Simulation summary

GGA-PBE predicts that Lu12Ni2Sn3 in I4/mmm has a unit-cell parameter a of 9.403 Å and a lattice parameter c of 9.825 Å. GGA-PBEsol gives Ba2SrTi3O9 in Amm2 a unit-cell parameter a of 3.936 Å, a length of lattice vector b of 5.618 Å, a lattice parameter c of 16.88 Å, a ρ of 5.782 g/cm³, an avg. NN distance rNN of 2.064 Å and a minimum distance from Sr to its nearest neighbors of 2.638 Å. r²SCAN predicts that Ca4SnPbO8 in P2/m (-2% biaxial strain in the (100) plane) has a unit-cell parameter a of 5.879 Å, a length of lattice vector b of 3.266 Å, a lattice parameter c of 9.576 Å, a ρ of 5.546 g/cm³, an avg. NN distance rNN of 2.180 Å and a minimum distance from O to its nearest neighbors of 2.021 Å. GGA-PBE predicts that InAlPSb in R3m (+1.5% isotropic strain within the (0001) plane) has a unit-cell parameter a of 4.323 Å, a lattice parameter c of 21.13 Å, a ρ of 4.290 g/cm³, an avg. NN distance rNN of 2.599 Å, a minimum distance from P to its nearest neighbors of 2.571 Å and a longest P–X distance (X = first-shell neighbor) of 2.579 Å. r²SCAN predicts that CuInSe2 in P-4m2 (-1% biaxial strain in the (001) plane) has a unit-cell parameter a of 4.085 Å, a lattice parameter c of 5.854 Å, a ρ of 5.717 g/cm³, an avg. NN distance rNN of 2.468 Å, a minimum distance from Se to its nearest neighbors of 2.419 Å and a longest Se–X distance (X = first-shell neighbor) of 2.614 Å. As measured, unstrained CuInSe2 (chalcopyrite, I-42d) has a density of 5.77 g/cm³. GGA-PBEsol gives In2GaSb3 in P3m1 a unit-cell parameter a of 4.517 Å, a lattice parameter c of 11.08 Å, a ρ of 5.637 g/cm³, an avg. NN distance rNN of 2.735 Å, a minimum distance from Sb to its nearest neighbors of 2.652 Å and a longest Sb–X distance (X = first-shell neighbor) of 2.823 Å. r²SCAN predicts that Al2O3 in R3m has a unit-cell parameter a of 3.003 Å, a lattice parameter c of 17.34 Å, a ρ of 3.751 g/cm³ and an avg. NN distance rNN of 1.864 Å. As measured, Al2O3 (sapphire, R-3c) has a density of 3.98 g/cm³ (293 K). GGA-PBE gives CoNiSi2 in Pmn21 (-1% isotropic strain within the (100) plane) a unit-cell parameter a of 3.214 Å, a length of lattice vector b of 5.169 Å, a lattice parameter c of 5.743 Å, a ρ of 6.050 g/cm³, an avg. NN distance rNN of 2.274 Å and a minimum distance from Co to its nearest neighbors of 2.288 Å. GGA-PBEsol predicts that CoPt in Pm-3m has a unit-cell parameter a of 2.968 Å, a ρ of 16.14 g/cm³ and an avg. NN distance rNN of 2.570 Å. In experiments on CoPt (P4/mmm), the density is 15.5 g/cm³. r²SCAN predicts that Zr8Mo4CN3 in P-3m1 (under an applied pressure of 8 GPa) has a unit-cell parameter a of 3.149 Å, a lattice parameter c of 28.68 Å, a ρ of 7.872 g/cm³, an avg. NN distance rNN of 2.416 Å, a minimum distance from Zr to its nearest neighbors of 2.256 Å and a longest Zr–X distance (X = first-shell neighbor) of 2.269 Å. rev-vdW-DF2 gives SnSi3C2Ge2 in R3m a unit-cell parameter a of 3.165 Å, a lattice parameter c of 44.71 Å, a ρ of 4.781 g/cm³ and an avg. NN distance rNN of 2.148 Å. r²SCAN gives AgCu in P3m1 (-0.75% isotropic strain within the (11-20) plane) a unit-cell parameter a of 2.760 Å, a lattice parameter c of 8.737 Å, a ρ of 9.801 g/cm³, an avg. NN distance rNN of 2.593 Å, a minimum distance from Cu to its nearest neighbors of 2.480 Å and a longest Cu–X distance (X = first-shell neighbor) of 2.793 Å. Experimentally, unstrained AgCu (amorphous) has a density of 9.75 g/cm³ (metallic glass). GGA-PBE gives Pb2TiSnO6 in Pmm2 (+0.5% [100] uniaxial strain) a unit-cell parameter a of 4.043 Å, a length of lattice vector b of 7.986 Å, a lattice parameter c of 4.282 Å, a ρ of 8.130 g/cm³, an avg. NN distance rNN of 2.062 Å and a minimum distance from Pb to its nearest neighbors of 2.514 Å. PBE+U gives Rb2Sc2Cr2O7 in P-3m1 a unit-cell parameter a of 6.022 Å and a lattice parameter c of 8.787 Å. GGA-PBEsol gives ordered AlP0.5As0.5 in R3m (+1.5% isotropic strain within the (0001) plane) a unit-cell parameter a of 4.001 Å, a lattice parameter c of 19.16 Å, a ρ of 2.998 g/cm³, an avg. NN distance rNN of 2.405 Å, a minimum distance from P to its nearest neighbors of 2.373 Å and a longest P–X distance (X = first-shell neighbor) of 2.421 Å. GGA-PBE gives SnGe2SiO8 in P3 (at 15 GPa) a unit-cell parameter a of 4.798 Å, a lattice parameter c of 9.077 Å, a ρ of 3.854 g/cm³, an avg. NN distance rNN of 1.677 Å, a minimum distance from Si to its nearest neighbors of 1.576 Å and a longest Si–X distance (X = first-shell neighbor) of 1.613 Å.